monoclinic potassium gold zirconium sulfide (KAuZrS₃) (space group P2₁/m) was studied in r²SCAN, where its Bader partial charge averaged over K sites equals 0.84 e, its Bader partial charge averaged over Au sites equals 0.05 e, its Bader partial charge averaged over Zr sites equals 2.20 e and its Bader partial charge averaged over S sites equals -1.03 e.
tetragonal intermetallic LaScAl₂ (space group P4/mmm) was studied in r²SCAN, where its Bader partial charge averaged over La sites equals 1.02 e, its Bader partial charge averaged over Sc sites equals 1.33 e and its Bader partial charge averaged over Al sites equals -1.17 e.
orthorhombic zirconium copper nitride (Zr₂CuN) (space group Cmcm) was studied in r²SCAN, where its Bader partial charge averaged over Zr sites equals 1.53 e, its Bader partial charge averaged over Cu sites equals -1.08 e and its Bader partial charge averaged over N sites equals -1.98 e.
cubic calcium indium oxide (Ca₃InO) (space group Pm3̄m) was studied in r²SCAN, where its Bader partial charge averaged over Ca sites equals 1.34 e, its Bader partial charge averaged over In sites equals -2.43 e and its Bader partial charge averaged over O sites equals -1.58 e.
Within r²SCAN, Ti2MnPdSb2 (space group R3m) is found to have a Bader partial charge averaged over Ti sites of 1.28 e, a Bader partial charge averaged over Mn sites of -0.31 e, a Bader partial charge averaged over Pd sites of -1.15 e and a Bader partial charge averaged over Sb sites of -0.56 e.
Within r²SCAN, monoclinic nickel aluminum boride (Ni₈AlB₂) (space group C2/m) is found to have a Bader partial charge averaged over Ni sites of -0.18 e, a Bader partial charge averaged over Al sites of 1.94 e and a Bader partial charge averaged over B sites of -0.25 e.
Sr2AuGa3Ge4 (space group P-4m2) was studied in r²SCAN, where its Bader partial charge averaged over Sr sites equals 1.43 e, its Bader partial charge averaged over Au sites equals -0.86 e, its Bader partial charge averaged over Ga sites equals 0.02 e and its Bader partial charge averaged over Ge sites equals -0.51 e.
orthorhombic calcium silver tantalum sulfide (CaAgTaS₄) (space group Cmcm) was studied in r2SCAN+rVV10, where its Bader partial charge averaged over Ag sites equals 0.46 e, its Bader partial charge averaged over Ca sites equals 1.55 e, its Bader partial charge averaged over Ta sites equals 2.11 e and its Bader partial charge averaged over S sites equals -1.03 e.
Within r²SCAN, tetragonal intermetallic AgZn₄Ga₄ (space group I4/mmm) is found to have a Bader partial charge averaged over Ag sites of -0.30 e, a Bader partial charge averaged over Zn sites of 0.11 e and a Bader partial charge averaged over Ga sites of -0.04 e.
Within r2SCAN+rVV10, Na3Tl3SnI8 (space group R-3m) is found to have a Bader partial charge averaged over Na sites of 0.87 e, a Bader partial charge averaged over Tl sites of 0.60 e, a Bader partial charge averaged over Sn sites of 0.98 e and a Bader partial charge averaged over I sites of -0.67 e.
triclinic copper manganese iridium oxide (CuMnIrO₆) (space group P1̄) was studied in r2SCAN+U, where its Bader partial charge averaged over Cu sites equals 1.33 e, its Bader partial charge averaged over Mn sites equals 2.01 e, its Bader partial charge averaged over Ir sites equals 2.25 e and its Bader partial charge averaged over O sites equals -0.93 e.
Within r²SCAN, tetragonal intermetallic La₄PdZn₃ (space group P4/mmm) is found to have a Bader partial charge averaged over La sites of 1.20 e, a Bader partial charge averaged over Pd sites of -1.48 e and a Bader partial charge averaged over Zn sites of -1.10 e.
orthorhombic intermetallic CuAu₅Al₄ (space group Immm) was studied in r²SCAN, where its Bader partial charge averaged over Cu sites equals -0.57 e, its Bader partial charge averaged over Au sites equals -1.36 e and its Bader partial charge averaged over Al sites equals 1.85 e.
Ba3HfV2O9 (space group C2) was studied in r2SCAN+U, where its Bader partial charge averaged over Ba sites equals 1.58 e, its Bader partial charge averaged over Hf sites equals 2.64 e, its Bader partial charge averaged over V sites equals 2.19 e and its Bader partial charge averaged over O sites equals -1.31 e.
Within r2SCAN+rVV10, hexagonal YTe (yttrium monotelluride) (space group P6̄m2) is found to have a Bader partial charge averaged over Y sites of 1.50 e and a Bader partial charge averaged over Te sites of -1.50 e.
BaSr5S6 (space group C2/m) was studied in r2SCAN+rVV10, where its Bader partial charge averaged over Ba sites equals 1.44 e, its Bader partial charge averaged over Sr sites equals 1.53 e and its Bader partial charge averaged over S sites equals -1.51 e.
Within r²SCAN, Zr6Bi2Te (space group Amm2) is found to have a Bader partial charge averaged over Zr sites of 0.84 e, a Bader partial charge averaged over Bi sites of -1.64 e and a Bader partial charge averaged over Te sites of -1.79 e.
monoclinic NaGeWO₅ (space group C2/c) was studied in r2SCAN+U, where its Bader partial charge averaged over Na sites equals 0.90 e, its Bader partial charge averaged over Ge sites equals 2.48 e, its Bader partial charge averaged over W sites equals 2.97 e and its Bader partial charge averaged over O sites equals -1.27 e.
tetragonal intermetallic Mo₂Ni (space group I4/mmm) was studied in r²SCAN, where its Bader partial charge averaged over Mo sites equals 0.24 e and its Bader partial charge averaged over Ni sites equals -0.47 e.
Within r²SCAN, hexagonal Zr₄GaC₂Bi (space group P6̄m2) is found to have a Bader partial charge averaged over Zr sites of 1.61 e, a Bader partial charge averaged over Ga sites of -1.10 e, a Bader partial charge averaged over C sites of -2.22 e and a Bader partial charge averaged over Bi sites of -0.91 e.
Within r²SCAN, Ti6Pd5Cu (space group Immm) is found to have a Bader partial charge averaged over Ti sites of 1.22 e, a Bader partial charge averaged over Pd sites of -1.30 e and a Bader partial charge averaged over Cu sites of -0.84 e.
Within r²SCAN, monoclinic lanthanum cobalt germanide (La₂Co₂Ge) (space group C2/c) is found to have a Bader partial charge averaged over La sites of 1.21 e, a Bader partial charge averaged over Co sites of -0.68 e and a Bader partial charge averaged over Ge sites of -1.06 e.
Within r²SCAN, CaPt4Bi (space group F-43m) is found to have a Bader partial charge averaged over Ca sites of 1.43 e, a Bader partial charge averaged over Pt sites of -0.53 e and a Bader partial charge averaged over Bi sites of 0.70 e.
tetragonal barium palladium bismuth arsenide (Ba₂Pd₄Bi₃As) (space group P4̄m2) was studied in r2SCAN+rVV10, where its Bader partial charge averaged over Ba sites equals 1.29 e, its Bader partial charge averaged over Pd sites equals -0.54 e, its Bader partial charge averaged over Bi sites equals 0.01 e and its Bader partial charge averaged over As sites equals -0.43 e.